Ag3AuSe2 [R32], (10-10) surface, 4.2 Å film
functional: DFT (LDA)
EA: 4.2 eV

Fe2CoPt [No. 119], neutral cobalt-on-platinum antisite, supercell size: 36 atoms, reference: pure elements
functional: PET-OMat-S (machine-learned potential)
formation energy: 0.6 eV

AlB2-type chromium diboride, tin replacing chromium, 25% Sn-doped
functional: PBEsol+DMFT
largest screened d-shell local moment in the paramagnetic phase: 1.942 μB
maximum instantaneous local moment of a d shell: 2.631 μB

Nb3WPt2Al6 [No. 160]
functional: MACE-MPA-0 (machine-learned potential)
S-wave velocity of the polycrystalline material: 2.950 km s⁻¹
elastic Debye temperature θD: 394.8 K

TiRhAs [No. 189], (10-10) facet, 11.1 Å thick layer
functional: r2SCAN+SOC
remark: doubtful: it includes the strain energy of another functional's geometry
surface energy per unit area: 2.0 J m⁻²

Mg2Cd4S4TeSe [No. 8]
functional: DFT (LDA)
hole effective mass mh* harmonically averaged over directions: 0.259 m_e

YSc2N3 [No. 164], neutral scandium-on-yttrium antisite, 24 atoms/cell
functional: DFT-r2SCAN
average nearest-neighbor outward relaxation at the defect site: -0.058 Å
maximum host-atom displacement: 0.058 Å

Cu2SnBr6 [No. 148], two-dimensional (2D) nanosheet, layer count 4
functional: HISS
calculated lowest direct band-gap energy E_dir: 2.148 eV

MAX-phase V2GaC, manganese replacing vanadium, 1 out of 16
functional: DFT-r2SCAN
DOS within ~0.4 eV of EF: 0.541 states/eV per atom
spin polarization around the Fermi energy: -2.83 %
total spin magnetic moment of the cell: 2.07 μB
largest atomic spin magnetic moment: 2.793 μB

Ag2Cu7 [I4/mmm], (101) surface, 10.9 Å film
functional: DFT-r2SCAN
surface energy per unit area: 1.5 J m⁻²

Ir8Rh2Co [No. 12], (001) facet, 5.8 Å thick layer
functional: DFT-r2SCAN
magnetic moment per atom: 0.7 μB/atom

Ga4Al2PAs5 [R3], Se substituting for As (site 2 of 3), 1 in 20
functional: DFT-r2SCAN
energy of substitution: 0.6 eV